DFT results

Compound & Space group & System & Theory & Result \\
\hline
ε1-Cu3Ge & Pmmn & (010) surface & r²SCAN & surface energy 1.08 J/m² \\
Cs$_2$SiAs$_2$ & Ibam, No. 72 & - & diffusion Monte Carlo on cohesion (with LDA's fixed nodes) & cohesive energy by diffusion Monte Carlo 3.02 eV per atom \\
NaCaY2Mn2Zr2O12 & Cc & - & r²SCAN & shear modulus 74 GPa; Young's modulus 195 GPa \\
MgPdV2O6 & C2/m & - & r2SCAN+U & density 4.61 g/cm³; energy above competing phases 53 meV/atom; states at Fermi level 0.13 per eV per atom \\
MgAl$_2$TiO$_6$ & Pna2$_1$, No. 33 & - & r²SCAN & net magnetic moment 0.00 μB per atom \\
SrAu$_2$O$_4$ & I4$_1$/a, No. 88 & - & r2SCAN+rVV10 & bulk modulus 115 GPa \\
Gd$_3$In$_5$O$_{12}$ & R$\bar{3}$, No. 148 & - & HSE06 & calculated band gap 3.32 eV \\
EuPtTiTe$_5$ & Pm, No. 6 & - & r²SCAN & density 7.11 g/cm³; energy above competing phases 132 meV/atom; cohesive energy 3.82 eV/atom; states at Fermi level 0.54 per eV per atom \\